Relaxed structures from a DFT study of these cases:
- C on N's site with added H near the interface of pseudomorphic Al0.25Ga0.75N on GaN(0001)
- C on N's site near the interface of pseudomorphic Al0.25Ga0.75N on GaN(0001)

They can include metastable forms and reference structures, such as a clean host or a free molecule. Learned potentials proposed many of the starting structures, and made any amorphous part.

A periodic cell (Al20CGa140HN159), relaxed in r2SCAN:
321
Lattice="12.7344 0 0 0 11.0283 0 0 0 25.7721" pbc="T T T"
N 3.181 1.841 0.668
N 6.365 1.842 0.715
N 9.549 1.841 0.668
N 12.732 1.843 0.714
N 1.587 4.597 0.713
N 4.774 4.597 0.715
N 7.955 4.597 0.715
N 11.142 4.597 0.714
N 3.181 7.357 0.716
N 6.365 7.354 0.67
N 9.548 7.357 0.713
N 12.731 7.356 0.668
N 1.591 10.112 0.714
N 4.771 10.111 0.714
N 7.959 10.111 0.715
N 11.138 10.111 0.712
Ga 1.594 0.925 1.338
Ga 4.768 0.925 1.338
Ga 7.962 0.925 1.338
Ga 11.135 0.924 1.338
Ga 3.18 3.673 1.337
Ga 6.364 3.679 1.35
Ga 9.548 3.673 1.338
Ga 12.731 3.679 1.349
Ga 1.583 6.439 1.337
Ga 4.778 6.439 1.339
Ga 7.952 6.439 1.339
Ga 11.145 6.439 1.338
Ga 3.181 9.194 1.35
Ga 6.364 9.187 1.338
Ga 9.549 9.193 1.35
Ga 12.731 9.188 1.338
N 1.588 0.922 3.293
N 4.768 0.922 3.293
N 7.956 0.922 3.293
N 11.135 0.921 3.293
N 3.178 3.675 3.293
N 6.362 3.678 3.301
N 9.546 3.675 3.293
N 12.729 3.678 3.3
N 1.584 6.436 3.292
N 4.772 6.436 3.294
N 7.952 6.436 3.294
N 11.139 6.436 3.293
N 3.179 9.192 3.301
N 6.362 9.189 3.293
N 9.546 9.191 3.3
N 12.729 9.19 3.293
Ga 3.179 1.84 3.933
Ga 6.362 1.838 3.93
Ga 9.545 1.84 3.933
Ga 12.729 1.839 3.929
Ga 1.587 4.597 3.929
Ga 4.769 4.597 3.93
Ga 7.955 4.597 3.93
Ga 11.136 4.597 3.929
Ga 3.178 7.352 3.928
Ga 6.362 7.353 3.934
Ga 9.546 7.353 3.931
Ga 12.729 7.353 3.932
Ga 1.585 10.111 3.929
Ga 4.771 10.111 3.929
Ga 7.953 10.111 3.93
Ga 11.138 10.111 3.929
N 3.176 1.838 5.887
N 6.36 1.838 5.885
N 9.543 1.839 5.886
N 12.726 1.838 5.884
N 1.585 4.596 5.884
N 4.768 4.595 5.885
N 7.952 4.596 5.885
N 11.134 4.596 5.884
N 3.177 7.351 5.883
N 6.361 7.352 5.887
N 9.543 7.352 5.886
N 12.726 7.352 5.885
N 1.584 10.109 5.884
N 4.769 10.109 5.884
N 7.952 10.109 5.884
N 11.135 10.109 5.884
Ga 1.583 0.919 6.519
Ga 4.769 0.919 6.52
Ga 7.951 0.918 6.521
Ga 11.134 0.918 6.519
Ga 3.176 3.677 6.52
Ga 6.36 3.676 6.52
Ga 9.543 3.677 6.522
Ga 12.726 3.677 6.518
Ga 1.585 6.434 6.519
Ga 4.768 6.433 6.521
Ga 7.952 6.433 6.523
Ga 11.134 6.433 6.522
Ga 3.177 9.189 6.517
Ga 6.361 9.19 6.521
Ga 9.543 9.19 6.522
Ga 12.725 9.19 6.519
N 1.58 0.917 8.474
N 4.766 0.917 8.475
N 7.949 0.917 8.475
N 11.13 0.917 8.472
N 3.174 3.676 8.475
N 6.358 3.675 8.476
N 9.54 3.675 8.476
N 12.722 3.677 8.473
N 1.582 6.434 8.473
N 4.766 6.433 8.475
N 7.95 6.431 8.477
N 11.132 6.432 8.476
N 3.175 9.187 8.472
N 6.36 9.188 8.474
N 9.541 9.188 8.478
N 12.722 9.188 8.472
Ga 3.173 1.837 9.105
Ga 6.359 1.837 9.11
Ga 9.539 1.837 9.111
Ga 12.719 1.838 9.103
Ga 1.58 4.597 9.107
Ga 4.767 4.596 9.11
Ga 7.95 4.594 9.116
Ga 11.13 4.595 9.113
Ga 3.175 7.349 9.112
Ga 9.541 7.35 9.115
Ga 6.358 7.351 9.112
Ga 12.724 7.35 9.11
Ga 1.581 10.103 9.102
Ga 4.768 10.105 9.107
Ga 7.948 10.108 9.114
Ga 11.133 10.108 9.111
N 3.169 1.834 11.061
N 6.359 1.835 11.064
N 9.537 1.837 11.063
N 12.712 1.839 11.055
N 1.577 4.598 11.06
N 4.765 4.596 11.064
N 7.948 4.593 11.072
N 11.127 4.595 11.069
N 3.174 7.346 11.068
N 6.358 7.349 11.066
N 9.54 7.347 11.07
N 12.722 7.348 11.062
N 1.578 10.097 11.055
N 4.769 10.101 11.06
N 7.946 10.109 11.07
N 11.133 10.109 11.067
Ga 1.563 0.907 11.667
Ga 4.769 0.91 11.688
Ga 7.948 0.918 11.709
Ga 11.125 0.918 11.704
Ga 3.169 3.682 11.688
Ga 6.353 3.672 11.703
Ga 9.538 3.672 11.71
Ga 12.722 3.676 11.694
Ga 1.579 6.433 11.708
Ga 4.767 6.432 11.709
Ga 7.947 6.431 11.711
Ga 11.133 6.432 11.709
Ga 3.175 9.187 11.694
Ga 6.358 9.185 11.71
Ga 9.54 9.188 11.698
Ga 12.721 9.183 11.704
N 1.566 0.91 13.619
N 4.728 0.925 13.64
N 3.161 3.639 13.641
N 12.723 3.677 13.643
N 3.176 9.189 13.643
N 9.541 9.187 13.645
N 7.976 0.934 13.67
N 11.092 0.935 13.663
N 9.537 3.639 13.67
N 6.347 3.669 13.653
N 4.796 6.448 13.67
N 7.918 6.446 13.67
N 11.163 6.449 13.669
N 1.551 6.45 13.668
N 12.72 9.148 13.663
N 6.359 9.151 13.669
Al 3.117 1.803 14.144
Ga 6.351 1.826 14.291
Al 9.537 1.837 14.274
Ga 12.711 1.84 14.275
Ga 1.582 4.595 14.291
Ga 4.753 4.594 14.291
Ga 7.943 4.59 14.29
Ga 11.13 4.594 14.286
Al 6.36 7.349 14.275
Ga 9.541 7.35 14.287
Ga 3.174 7.352 14.288
Al 12.723 7.35 14.273
Ga 1.578 10.096 14.276
Ga 4.768 10.108 14.292
Ga 7.951 10.105 14.288
Ga 11.132 10.108 14.283
H 4.086 2.372 15.643
N 9.557 1.84 16.167
N 0.002 1.883 16.232
C 3.262 1.887 16.174
N 1.536 4.616 16.249
N 7.92 4.572 16.247
N 11.165 4.582 16.243
N 6.374 7.347 16.168
N 3.18 7.393 16.244
N 9.547 7.389 16.244
N 12.724 7.369 16.166
N 1.627 10.098 16.233
N 4.765 10.059 16.25
N 7.995 10.091 16.245
N 11.111 10.098 16.24
N 6.376 1.861 16.255
N 4.795 4.594 16.256
Ga 1.61 0.936 16.811
Ga 11.141 0.928 16.846
Ga 9.545 3.67 16.849
Al 12.728 3.688 16.843
Ga 7.953 6.431 16.85
Ga 11.146 6.442 16.849
Ga -0.001 9.196 16.846
Al 3.188 9.192 16.844
Al 9.554 9.192 16.844
Ga 4.804 0.86 16.923
Ga 7.975 0.924 16.851
Ga 3.14 3.736 16.925
Al 6.356 3.673 16.853
Ga 4.784 6.447 16.851
Ga 1.573 6.462 16.852
Ga 6.383 9.169 16.854
N 0.002 3.686 18.736
N 6.365 3.678 18.746
N 3.19 9.198 18.738
N 9.556 9.194 18.736
N 8.003 0.942 18.81
N 11.119 0.946 18.803
N 1.642 0.953 18.779
N 9.552 3.642 18.806
N 1.557 6.467 18.811
N 4.812 6.463 18.811
N 7.929 6.453 18.808
N 11.178 6.459 18.806
N 0.005 9.164 18.803
N 6.377 9.152 18.812
N 4.768 0.925 18.863
N 3.18 3.672 18.863
Al 3.196 1.849 19.41
Ga 6.385 1.849 19.431
Al 9.559 1.843 19.411
Ga 0.013 1.852 19.402
Ga 1.574 4.612 19.435
Ga 4.79 4.609 19.431
Ga 7.955 4.594 19.414
Ga 11.148 4.598 19.411
Al 0 7.365 19.411
Ga 3.184 7.367 19.415
Al 6.373 7.355 19.416
Ga 9.553 7.363 19.412
Ga 1.605 10.121 19.403
Ga 4.779 10.094 19.436
Ga 7.971 10.11 19.415
Ga 11.141 10.114 19.41
N 3.187 1.844 21.302
N 9.556 1.843 21.3
N 0 7.361 21.3
N 6.37 7.356 21.304
N 0.006 1.882 21.363
N 6.376 1.883 21.384
N 1.554 4.587 21.385
N 4.814 4.585 21.385
N 7.929 4.58 21.372
N 11.176 4.582 21.369
N 3.184 7.396 21.373
N 9.552 7.395 21.369
N 1.628 10.099 21.363
N 4.746 10.088 21.387
N 7.995 10.095 21.372
N 11.112 10.097 21.367
Ga 1.602 0.93 21.974
Ga 4.772 0.927 21.975
Ga 7.972 0.927 21.98
Ga 11.142 0.929 21.971
Ga 3.184 3.675 21.975
Al 6.371 3.682 21.984
Ga 9.553 3.673 21.975
Al 12.733 3.68 21.978
Ga 1.584 6.447 21.98
Ga 4.783 6.445 21.981
Ga 7.955 6.441 21.976
Ga 11.15 6.443 21.974
Ga 0.003 9.192 21.971
Al 3.183 9.195 21.979
Ga 6.373 9.185 21.982
Al 9.554 9.195 21.975
N 1.626 0.944 23.93
N 4.741 0.943 23.932
N 7.996 0.942 23.934
N 11.109 0.943 23.928
N 3.183 3.64 23.932
N 9.55 3.64 23.931
N 6.368 3.681 23.875
N 12.732 3.679 23.869
N 1.556 6.459 23.935
N 4.809 6.46 23.936
N 7.924 6.457 23.932
N 11.177 6.457 23.93
N 0 9.155 23.928
N 3.181 9.194 23.871
N 6.369 9.153 23.936
N 9.552 9.194 23.867
Ga 0 1.846 24.534
Al 3.184 1.842 24.542
Ga 6.368 1.846 24.534
Al 9.552 1.842 24.543
Ga 1.587 4.597 24.532
Ga 4.778 4.597 24.535
Ga 7.956 4.597 24.536
Ga 11.145 4.597 24.534
Ga 3.182 7.362 24.537
Al 6.368 7.356 24.546
Ga 9.551 7.361 24.533
Al 12.733 7.358 24.542
Ga 1.594 10.112 24.534
Ga 4.771 10.111 24.533
Ga 7.964 10.11 24.536
Ga 11.139 10.112 24.532

A periodic cell (Al20CGa140HN159, charge +1, net moment 1 μB), relaxed in r2SCAN:
321
Lattice="12.7344 0 0 0 11.0283 0 0 0 25.7721" pbc="T T T"
N 0.001 1.84 0.717
N 3.184 1.838 0.672
N 6.367 1.84 0.717
N 9.551 1.838 0.672
N 1.591 4.594 0.716
N 4.777 4.594 0.717
N 7.957 4.594 0.717
N 11.144 4.594 0.716
N 0 7.352 0.67
N 3.184 7.354 0.717
N 6.367 7.352 0.672
N 9.55 7.354 0.715
N 1.594 10.109 0.717
N 4.774 10.108 0.717
N 7.961 10.108 0.717
N 11.141 10.108 0.716
Ga 1.597 0.922 1.34
Ga 4.77 0.922 1.341
Ga 7.964 0.922 1.34
Ga 11.137 0.922 1.339
Ga 3.183 3.67 1.341
Ga 9.55 3.67 1.339
Ga 1.586 6.436 1.339
Ga 4.781 6.436 1.341
Ga 7.954 6.436 1.34
Ga 11.147 6.437 1.339
Ga 0 9.184 1.339
Ga 6.367 9.184 1.341
Ga 0 3.676 1.351
Ga 6.367 3.676 1.352
Ga 3.184 9.191 1.352
Ga 9.55 9.19 1.351
N 1.593 0.921 3.297
N 4.772 0.921 3.298
N 7.958 0.92 3.297
N 11.139 0.921 3.295
N 3.182 3.674 3.297
N 6.365 3.676 3.304
N 9.549 3.675 3.295
N 12.733 3.677 3.303
N 1.589 6.435 3.295
N 4.776 6.435 3.297
N 7.955 6.435 3.296
N 11.142 6.436 3.294
N -0.001 9.189 3.295
N 3.183 9.192 3.304
N 6.365 9.189 3.297
N 9.549 9.191 3.303
Ga 3.182 1.839 3.934
Ga 6.365 1.837 3.93
Ga 9.549 1.839 3.932
Ga 12.732 1.838 3.928
Ga 1.591 4.597 3.928
Ga 4.773 4.596 3.93
Ga 7.958 4.596 3.929
Ga 11.139 4.597 3.926
Ga 3.182 7.352 3.928
Ga 6.366 7.353 3.933
Ga 9.549 7.352 3.928
Ga 12.732 7.353 3.93
Ga 1.59 10.11 3.929
Ga 4.775 10.111 3.931
Ga 7.957 10.11 3.93
Ga 11.141 10.11 3.927
N 3.182 1.839 5.893
N 6.363 1.838 5.89
N 9.546 1.84 5.888
N 12.731 1.839 5.886
N 1.59 4.598 5.886
N 4.773 4.597 5.889
N 7.956 4.597 5.886
N 11.138 4.598 5.883
N 3.182 7.354 5.885
N 6.365 7.355 5.889
N 9.548 7.353 5.886
N 12.731 7.354 5.886
N 1.589 10.111 5.888
N 4.774 10.112 5.891
N 7.956 10.111 5.889
N 11.139 10.11 5.884
Ga 1.587 0.92 6.516
Ga 4.773 0.92 6.521
Ga 7.956 0.92 6.519
Ga 11.138 0.919 6.513
Ga 3.18 3.68 6.516
Ga 6.366 3.677 6.517
Ga 9.548 3.679 6.516
Ga 12.729 3.679 6.511
Ga 1.588 6.437 6.513
Ga 4.773 6.436 6.515
Ga 7.957 6.434 6.517
Ga 11.139 6.435 6.516
Ga 3.182 9.191 6.516
Ga 6.365 9.192 6.519
Ga 9.548 9.191 6.516
Ga 12.729 9.191 6.514
N 1.585 0.921 8.478
N 4.771 0.921 8.489
N 7.953 0.921 8.48
N 11.134 0.919 8.47
N 3.178 3.681 8.479
N 6.365 3.676 8.48
N 9.546 3.679 8.474
N 12.726 3.681 8.469
N 1.587 6.441 8.471
N 4.772 6.437 8.473
N 7.956 6.434 8.476
N 11.138 6.436 8.474
N 3.183 9.192 8.48
N 6.363 9.192 8.481
N 9.547 9.191 8.477
N 12.728 9.192 8.471
Ga 3.173 1.844 9.095
Ga 6.368 1.841 9.106
Ga 9.548 1.842 9.102
Ga 12.721 1.844 9.093
Ga 1.579 4.604 9.093
Ga 4.775 4.602 9.098
Ga 7.959 4.598 9.107
Ga 11.135 4.6 9.106
Ga 3.18 7.351 9.105
Ga 6.365 7.351 9.104
Ga 9.548 7.353 9.107
Ga 12.728 7.356 9.102
Ga 1.584 10.106 9.097
Ga 4.774 10.106 9.106
Ga 7.958 10.11 9.106
Ga 11.139 10.112 9.105
N 12.715 1.846 11.05
N 3.169 1.847 11.076
N 6.36 1.835 11.087
N 9.544 1.842 11.058
N 1.575 4.609 11.05
N 4.776 4.604 11.057
N 7.957 4.596 11.067
N 11.132 4.601 11.066
N 3.182 7.351 11.067
N 6.365 7.352 11.061
N 9.548 7.351 11.066
N 12.727 7.358 11.059
N 1.585 10.104 11.057
N 4.776 10.115 11.087
N 7.957 10.11 11.067
N 11.142 10.114 11.065
Ga 4.76 0.927 11.627
Ga 1.555 0.912 11.657
Ga 7.968 0.914 11.697
Ga 11.131 0.922 11.696
Ga 3.171 3.713 11.657
Ga 6.365 3.687 11.69
Ga 9.547 3.676 11.703
Ga 12.723 3.682 11.686
Ga 1.58 6.444 11.696
Ga 4.776 6.439 11.703
Ga 7.959 6.434 11.701
Ga 11.14 6.437 11.703
Ga 3.172 9.187 11.689
Ga 6.378 9.181 11.698
Ga 9.553 9.189 11.692
Ga 12.726 9.19 11.701
N 1.563 0.927 13.611
N 3.159 3.703 13.611
N 6.366 3.683 13.641
N 12.727 3.68 13.638
N 3.178 9.186 13.64
N 9.558 9.187 13.641
N 4.791 0.908 13.711
N 8.018 0.924 13.658
N 11.106 0.933 13.658
N 9.549 3.638 13.666
N 4.805 6.449 13.669
N 7.937 6.444 13.663
N 1.551 6.467 13.659
N 11.174 6.454 13.666
N 6.395 9.127 13.66
N 0.002 9.162 13.665
Al 3.01 1.942 14.147
Al 9.566 1.838 14.273
Ga 12.699 1.845 14.281
Ga 6.48 1.876 14.294
Ga 1.562 4.628 14.281
Ga 4.768 4.594 14.283
Ga 7.968 4.601 14.288
Ga 11.136 4.602 14.284
Ga 3.175 7.342 14.285
Al 6.38 7.327 14.273
Ga 9.555 7.352 14.286
Al 12.728 7.364 14.27
Ga 4.801 9.987 14.293
Ga 1.589 10.116 14.281
Ga 7.976 10.098 14.292
Ga 11.143 10.11 14.284
H 4.5 1.07 14.705
C 3.245 1.805 16.089
N 9.558 1.837 16.164
N 6.404 1.861 16.24
N 12.719 1.883 16.237
N 1.543 4.595 16.237
N 4.79 4.553 16.238
N 7.923 4.57 16.241
N 11.167 4.584 16.239
N 6.37 7.33 16.165
N 0.002 7.367 16.165
N 3.183 7.39 16.24
N 9.551 7.385 16.241
N 1.639 10.117 16.237
N 4.776 10.06 16.239
N 8.001 10.081 16.243
N 11.117 10.094 16.241
Al 12.72 3.686 16.848
Al 9.56 9.184 16.849
Ga 1.563 0.947 16.883
Ga 4.805 0.9 16.9
Ga 7.988 0.91 16.862
Ga 11.13 0.921 16.858
Ga 3.142 3.69 16.881
Al 6.368 3.663 16.852
Ga 9.549 3.667 16.853
Ga 4.777 6.435 16.855
Ga 7.96 6.426 16.855
Ga 11.149 6.441 16.852
Ga 1.58 6.453 16.857
Ga -0.001 9.193 16.855
Al 3.197 9.195 16.852
Ga 6.39 9.16 16.862
N -0.001 3.677 18.736
N 6.367 3.669 18.738
N 3.191 9.191 18.737
N 9.558 9.188 18.737
N 1.621 0.939 18.82
N 4.763 0.924 18.837
N 8.002 0.932 18.811
N 11.114 0.938 18.808
N 3.179 3.642 18.82
N 9.552 3.635 18.805
N 4.81 6.447 18.803
N 7.931 6.446 18.806
N 1.561 6.453 18.807
N 11.18 6.453 18.804
N 6.377 9.143 18.81
N 0.007 9.155 18.804
Al 3.193 1.833 19.419
Ga 6.383 1.841 19.432
Al 9.556 1.837 19.419
Ga 12.73 1.851 19.428
Ga 1.578 4.595 19.428
Ga 4.787 4.589 19.423
Ga 7.956 4.587 19.418
Ga 11.147 4.593 19.418
Al 6.373 7.344 19.418
Al 0.002 7.353 19.416
Ga 3.187 7.357 19.419
Ga 9.554 7.357 19.418
Ga 1.604 10.101 19.423
Ga 4.781 10.092 19.432
Ga 7.973 10.1 19.422
Ga 11.141 10.105 19.42
N 3.188 1.836 21.302
N 9.555 1.837 21.303
N 6.37 7.348 21.302
N 0.002 7.353 21.3
N 0.002 1.877 21.376
N 6.374 1.875 21.38
N 1.559 4.576 21.376
N 4.811 4.574 21.372
N 7.928 4.573 21.371
N 11.177 4.576 21.37
N 3.186 7.388 21.37
N 9.553 7.389 21.37
N 1.629 10.089 21.373
N 4.747 10.084 21.379
N 7.996 10.088 21.374
N 11.113 10.089 21.371
Ga 1.602 0.923 21.982
Ga 4.773 0.92 21.982
Ga 7.971 0.92 21.985
Ga 11.138 0.921 21.983
Al 0 3.677 21.984
Ga 3.185 3.666 21.981
Al 6.37 3.675 21.984
Ga 9.553 3.667 21.981
Ga 1.587 6.438 21.982
Ga 4.784 6.435 21.982
Ga 7.955 6.434 21.98
Ga 11.151 6.437 21.98
Ga 0.003 9.182 21.982
Al 3.187 9.187 21.984
Ga 6.373 9.177 21.984
Al 9.554 9.188 21.981
N 1.628 0.939 23.933
N 4.742 0.938 23.934
N 7.996 0.938 23.936
N 11.109 0.938 23.934
N 3.185 3.635 23.933
N 9.552 3.635 23.933
N 0 3.676 23.872
N 6.368 3.676 23.872
N 1.558 6.453 23.933
N 4.811 6.452 23.934
N 7.926 6.452 23.933
N 11.179 6.453 23.932
N 0.002 9.15 23.933
N 6.37 9.148 23.935
N 3.185 9.189 23.872
N 9.553 9.189 23.87
Ga 0.002 1.842 24.538
Al 3.185 1.837 24.547
Ga 6.369 1.841 24.539
Al 9.552 1.838 24.547
Ga 1.589 4.592 24.538
Ga 4.78 4.592 24.539
Ga 7.956 4.592 24.538
Ga 11.147 4.593 24.538
Al 0.001 7.352 24.546
Ga 3.185 7.356 24.539
Al 6.369 7.351 24.547
Ga 9.552 7.356 24.537
Ga 1.597 10.107 24.539
Ga 4.774 10.106 24.538
Ga 7.965 10.105 24.539
Ga 11.14 10.106 24.538

A periodic cell (Al20CGa140HN159, charge +1, net moment 1 μB), relaxed in r2SCAN:
321
Lattice="12.7344 0 0 0 11.0283 0 0 0 25.7721" pbc="T T T"
N 3.182 1.837 0.671
N 6.364 1.84 0.713
N 9.549 1.837 0.668
N 12.733 1.839 0.713
N 1.588 4.594 0.717
N 4.775 4.594 0.717
N 7.955 4.593 0.713
N 11.143 4.593 0.713
N 3.182 7.353 0.713
N 6.364 7.351 0.667
N 9.549 7.353 0.713
N 12.733 7.351 0.668
N 1.592 10.108 0.713
N 4.771 10.108 0.713
N 7.958 10.108 0.713
N 11.139 10.108 0.713
Ga 1.594 0.92 1.344
Ga 4.769 0.921 1.344
Ga 7.962 0.921 1.342
Ga 11.135 0.921 1.342
Ga 3.182 3.669 1.346
Ga 9.549 3.669 1.342
Ga 1.584 6.437 1.345
Ga 4.779 6.437 1.344
Ga 7.952 6.436 1.342
Ga 11.146 6.436 1.342
Ga 6.365 9.184 1.341
Ga 12.732 9.184 1.342
Ga 6.366 3.675 1.356
Ga 12.731 3.675 1.356
Ga 3.182 9.19 1.354
Ga 9.549 9.189 1.353
N 1.592 0.918 3.296
N 4.772 0.918 3.296
N 7.959 0.919 3.295
N 11.139 0.919 3.295
N 3.182 3.672 3.297
N 6.365 3.674 3.304
N 9.549 3.673 3.295
N 12.733 3.674 3.304
N 1.589 6.432 3.296
N 4.775 6.432 3.296
N 7.955 6.432 3.294
N 11.143 6.432 3.295
N -0.001 9.186 3.295
N 3.182 9.188 3.303
N 6.365 9.186 3.294
N 9.549 9.188 3.301
Ga 3.182 1.836 3.938
Ga 6.366 1.835 3.934
Ga 9.549 1.836 3.936
Ga 12.733 1.835 3.935
Ga 1.591 4.594 3.935
Ga 4.773 4.594 3.935
Ga 7.959 4.594 3.934
Ga 11.14 4.594 3.934
Ga 3.182 7.349 3.935
Ga 9.549 7.349 3.932
Ga 6.366 7.35 3.937
Ga 12.733 7.35 3.937
Ga 1.589 10.107 3.934
Ga 4.775 10.107 3.934
Ga 7.957 10.108 3.932
Ga 11.142 10.108 3.932
N 0 1.835 5.889
N 3.183 1.835 5.892
N 6.366 1.835 5.889
N 9.55 1.835 5.889
N 1.592 4.592 5.89
N 4.774 4.592 5.89
N 7.958 4.592 5.888
N 11.142 4.592 5.888
N 0 7.349 5.89
N 3.183 7.348 5.889
N 6.366 7.348 5.89
N 9.55 7.348 5.887
N 1.591 10.107 5.888
N 4.775 10.107 5.888
N 7.958 10.106 5.886
N 11.142 10.106 5.886
Ga 1.591 0.916 6.524
Ga 4.775 0.916 6.524
Ga 7.958 0.916 6.521
Ga 11.142 0.916 6.522
Ga -0.001 3.674 6.524
Ga 3.183 3.673 6.526
Ga 6.366 3.674 6.524
Ga 9.55 3.674 6.523
Ga 1.591 6.429 6.526
Ga 4.774 6.429 6.525
Ga 7.959 6.43 6.523
Ga 11.141 6.43 6.523
Ga -0.001 9.187 6.522
Ga 3.183 9.186 6.523
Ga 6.367 9.187 6.522
Ga 9.55 9.187 6.521
N 1.592 0.915 8.482
N 4.775 0.915 8.481
N 7.958 0.915 8.476
N 11.143 0.915 8.477
N 0.001 3.673 8.483
N 3.183 3.672 8.484
N 6.365 3.674 8.483
N 9.55 3.673 8.478
N 1.592 6.427 8.482
N 4.774 6.427 8.482
N 7.959 6.429 8.478
N 11.142 6.429 8.478
N -0.001 9.185 8.477
N 3.183 9.184 8.48
N 6.367 9.185 8.477
N 9.55 9.186 8.477
Ga 3.183 1.833 9.111
Ga 6.369 1.834 9.11
Ga 9.551 1.835 9.107
Ga 12.733 1.833 9.111
Ga 1.593 4.591 9.117
Ga 4.773 4.591 9.117
Ga 7.96 4.592 9.112
Ga 11.141 4.592 9.113
Ga -0.001 7.347 9.111
Ga 3.183 7.346 9.115
Ga 6.367 7.347 9.11
Ga 9.551 7.348 9.11
Ga 1.59 10.104 9.11
Ga 4.777 10.103 9.109
Ga 7.958 10.105 9.109
Ga 11.143 10.105 9.11
N -0.001 1.833 11.071
N 3.185 1.831 11.075
N 6.37 1.833 11.069
N 9.552 1.835 11.061
N 1.598 4.589 11.083
N 4.77 4.59 11.082
N 7.961 4.592 11.071
N 11.142 4.592 11.072
N 0.001 7.346 11.066
N 3.184 7.344 11.075
N 6.367 7.345 11.065
N 9.551 7.345 11.067
N 1.589 10.103 11.068
N 4.778 10.102 11.067
N 7.957 10.106 11.066
N 11.145 10.106 11.066
Ga 1.587 0.909 11.694
Ga 4.783 0.909 11.691
Ga 7.965 0.914 11.699
Ga 11.139 0.914 11.7
Ga -0.001 3.672 11.698
Ga 3.184 3.665 11.71
Ga 6.369 3.672 11.697
Ga 9.551 3.67 11.701
Ga 1.59 6.431 11.709
Ga 4.777 6.431 11.709
Ga 7.959 6.431 11.702
Ga 11.143 6.431 11.703
Ga 3.183 9.186 11.693
Ga 6.37 9.183 11.7
Ga 9.551 9.186 11.69
Ga 12.732 9.183 11.702
N 3.183 9.188 13.644
N 9.551 9.187 13.639
N 1.614 0.923 13.662
N 4.76 0.921 13.657
N 7.995 0.933 13.659
N 11.11 0.933 13.661
N 3.185 3.623 13.706
N 9.551 3.637 13.664
N 0.002 3.674 13.652
N 6.367 3.675 13.651
N 1.561 6.446 13.675
N 4.806 6.448 13.675
N 7.93 6.448 13.664
N 11.172 6.448 13.664
N 6.373 9.149 13.661
N 12.73 9.149 13.663
Al 3.191 1.79 14.222
Ga 6.381 1.834 14.273
Al 9.552 1.836 14.263
Ga 12.725 1.834 14.278
Ga 1.584 4.596 14.292
Ga 4.784 4.597 14.291
Ga 7.965 4.596 14.275
Ga 11.138 4.596 14.276
Ga 3.183 7.354 14.28
Al 6.374 7.351 14.263
Ga 9.551 7.352 14.277
Al 12.728 7.351 14.264
Ga 1.585 10.095 14.282
Ga 4.783 10.094 14.277
Ga 7.963 10.107 14.275
Ga 11.139 10.107 14.276
N 9.55 1.843 16.158
N 6.409 1.88 16.231
N 12.691 1.878 16.235
N 7.935 4.586 16.233
N 11.167 4.585 16.234
N 3.182 7.404 16.241
N 6.381 7.363 16.159
N 9.55 7.391 16.237
N 12.72 7.36 16.16
N 1.603 10.082 16.239
N 4.759 10.083 16.236
N 7.996 10.096 16.235
N 11.103 10.094 16.236
C 3.176 1.868 16.281
N 1.549 4.612 16.268
N 4.821 4.617 16.267
Ga 1.541 0.921 16.823
Ga 4.83 0.92 16.811
Ga 7.984 0.922 16.84
Ga 11.117 0.921 16.842
Ga 3.187 3.734 16.81
Al 6.385 3.679 16.822
Ga 9.551 3.67 16.832
Al 12.716 3.676 16.825
Ga 7.959 6.44 16.839
Ga 11.142 6.439 16.84
Ga 1.574 6.476 16.833
Ga 4.792 6.479 16.83
Al 3.18 9.21 16.835
Ga 6.382 9.188 16.837
Al 9.549 9.19 16.836
Ga 12.717 9.186 16.839
N 6.404 3.668 18.717
N 12.694 3.667 18.72
N 3.18 9.194 18.73
N 9.547 9.193 18.73
N 1.598 0.925 18.803
N 4.755 0.931 18.792
N 7.993 0.941 18.8
N 11.099 0.939 18.801
N 9.549 3.634 18.794
N 1.544 6.484 18.796
N 4.819 6.489 18.793
N 7.926 6.455 18.8
N 11.17 6.454 18.801
N 6.375 9.164 18.796
N 12.72 9.16 18.798
N 3.173 3.646 18.91
Al 3.175 1.757 19.391
Ga 6.377 1.84 19.411
Al 9.547 1.838 19.41
Ga 12.715 1.838 19.415
Ga 7.984 4.599 19.41
Ga 11.116 4.598 19.41
Ga 1.42 4.672 19.402
Ga 4.954 4.683 19.399
Ga 3.18 7.371 19.415
Al 6.387 7.38 19.409
Ga 9.549 7.367 19.41
Al 12.711 7.376 19.41
Ga 1.584 10.092 19.407
Ga 4.774 10.094 19.404
Ga 7.97 10.113 19.41
Ga 11.127 10.112 19.411
H 3.208 3.899 19.903
N 3.18 1.839 21.284
N 9.547 1.841 21.297
N 4.805 4.578 21.347
N 6.366 7.355 21.294
N 12.73 7.354 21.295
N 6.364 1.878 21.363
N 12.73 1.878 21.367
N 1.555 4.577 21.352
N 7.923 4.578 21.363
N 11.172 4.578 21.364
N 3.181 7.391 21.365
N 9.548 7.392 21.365
N 1.621 10.09 21.363
N 4.74 10.092 21.36
N 7.99 10.093 21.366
N 11.105 10.092 21.366
Ga 1.591 0.92 21.975
Ga 4.768 0.921 21.975
Ga 7.965 0.923 21.977
Ga 11.129 0.922 21.978
Ga 3.178 3.657 22.023
Al 6.37 3.674 21.979
Ga 9.548 3.668 21.98
Al 12.724 3.674 21.981
Ga 1.58 6.446 21.98
Ga 4.78 6.447 21.98
Ga 7.952 6.44 21.977
Ga 11.144 6.44 21.977
Al 3.18 9.194 21.974
Ga 6.367 9.187 21.976
Al 9.548 9.192 21.977
Ga 12.728 9.186 21.978
N 1.625 0.941 23.926
N 4.737 0.94 23.925
N 7.99 0.941 23.928
N 11.105 0.94 23.929
N 3.181 3.637 23.943
N 9.548 3.637 23.929
N 6.362 3.677 23.864
N 12.733 3.677 23.866
N 1.555 6.453 23.928
N 4.807 6.453 23.927
N 7.921 6.453 23.928
N 11.175 6.454 23.928
N 3.181 9.191 23.863
N 6.364 9.151 23.927
N 9.548 9.191 23.866
N 12.732 9.151 23.928
Ga 6.365 1.842 24.538
Al 9.548 1.838 24.546
Ga 12.731 1.842 24.538
Ga 1.578 4.597 24.547
Ga 4.784 4.597 24.546
Ga 7.953 4.594 24.538
Ga 11.143 4.594 24.538
Ga 3.181 7.359 24.538
Al 6.366 7.354 24.545
Ga 9.548 7.358 24.537
Al 12.73 7.354 24.546
Ga 1.593 10.107 24.537
Ga 4.769 10.107 24.537
Ga 7.961 10.108 24.537
Ga 11.135 10.107 24.537
Al 3.181 1.831 24.553
